Compound & System & Method & Remark & Shortest hydrogen–hafnium distance, from the molecule to the surface [angstrom] & net molecular charge in the adsorbed state (Bader partitioning) [e] \\
\hline
amorphous HfO$_{2}$ surface with an OH density of 6.7 nm⁻² & bis(ethylcyclopentadienyl)ruthenium adsorbed, lateral cell area: 1.19 nm² & r2SCAN+rVV10 & crowded by its periodic images; one patch of a glass that a learned potential made & 2.99 & 0.01 \\